r2SCAN+rVV10 predicts that monoclinic GaBa3Sb [C2/m] has an absolute value of eQV_zz/h at the antimony nucleus of 51.2 MHz and a highest zero-field quadrupole resonance frequency of the Sb nuclei of 15.2 MHz.
r2SCAN meta-GGA gives BiCuS3 [Pnma] a K0 of 42 GPa.